Calculated properties

According to vdW-DF-cx, hexagonal Sb₂Te has a density of states within about 0.2 eV of the Fermi level of 0.066 states/eV per atom.

According to DFT-r2SCAN, AlB₄Sb₃As₂ (space group R3m, rhombohedral) (uniaxial [112̄0] strain of +2.25%) (remark: doubtful: the cells may differ in a second way, such as a distortion that only some of them made, so their differences needn't come from the stated change) has a density of states within about 0.2 eV of the Fermi level of 0.228 states/eV per atom.

According to DFT (LDA), hexagonal titanium diboride (shear strain of +1.12% between the [11̄00] and [112̄0] directions) has a density of states within about 0.2 eV of the Fermi level of 0.126 states/eV per atom, an energy relative to the unstrained cell of 1.018 meV/atom and a shear stress of 3.567 GPa.

According to DFT-r2SCAN, TiZr2Cu (space group P4mm) has a density of states within about 0.2 eV of the Fermi level of 0.721 states/eV per atom and a mean Fermi velocity of 2.443 10⁵ m/s.

According to DFT-PBEsol, Ba₂LaIrO₆ (space group C2/m, monoclinic) (+1% biaxial strain in (001), no Poisson relaxation) has a density of states within about 0.2 eV of the Fermi level of 0.356 states/eV per atom, a spin polarisation near the Fermi level of -91.26 %, a largest spin moment on one atom of 0.845 μB, an energy relative to the unstrained cell of 2.482 meV/atom and a mean in-plane stress, positive in tension of 2.723 GPa.

At the optB88-vdW level, ordered Ta₀.₅Nb₀.₅N (space group P3̄m1, trigonal) ((112̄0)-plane biaxial strain: +0.75%) shows a density of states within about 0.2 eV of the Fermi level of 0.272 states/eV per atom, an energy relative to the unstrained cell of 2.195 meV/atom and a mean in-plane stress, positive in tension of 4.429 GPa.

At the vdW-DF2 level, Re₅Ag₃ (space group Cmm2, orthorhombic) shows a density of states within about 0.2 eV of the Fermi level of 0.778 states/eV per atom.

At the rVV10 level, Fe₄IrPdGe₂ (space group P4̄m2, tetragonal) shows a density of states within about 0.2 eV of the Fermi level of 0.610 states/eV per atom, a spin polarisation near the Fermi level of -43.57 % and a largest spin moment on one atom of 2.627 μB.

According to optB88-vdW, LaNiAs2 (space group P4/nmm) has a density of states within about 0.2 eV of the Fermi level of 0.747 states/eV per atom.

At the r²SCAN-L level, V2Au (space group C2/m) shows a density of states within about 0.2 eV of the Fermi level of 0.991 states/eV per atom.

According to vdW-DF2, Cu₃AuSn₆ (space group R3̄m, rhombohedral) (uniaxially strained by -3% along [0001], zero transverse strain) has a density of states within about 0.2 eV of the Fermi level of 0.404 states/eV per atom.

At the r²SCAN-L level, Mo4Ir2PtAg (space group Pmm2) shows a density of states within about 0.2 eV of the Fermi level of 0.586 states/eV per atom.

At the DFT-PBEsol level, TiZrBi (space group P4/nmm) (on the lattice of ScZrBi) shows a density of states within about 0.2 eV of the Fermi level of 1.446 states/eV per atom, an elastic constant C11 of 16.97 GPa, an elastic constant C12 of 52.85 GPa, an elastic constant C13 of 80.10 GPa, an elastic constant C33 of 91.80 GPa and an elastic constant C44 of -9.31 GPa.

According to DFT-PBEsol, PuFe₃B₂ (space group P6/mmm, hexagonal) (remark: doubtful) has a density of states within about 0.2 eV of the Fermi level of 1.435 states/eV per atom, a spin polarisation near the Fermi level of 69.73 %, a shear modulus (Hill average) of 125.8 GPa, a Young's modulus (Hill average) of 318.9 GPa, an elastic constant C11 of 379.3 GPa and an elastic constant C12 of 137.9 GPa.

According to DFT-HSE06, Ge₃Se₂S (space group Amm2, orthorhombic) ((001)-plane biaxial strain: +0.8%) has a density of states within about 0.2 eV of the Fermi level of 0.042 states/eV per atom.

According to DFT-PBEsol, CdGaPTe (space group R3m) has a density of states within about 0.2 eV of the Fermi level of 0.062 states/eV per atom.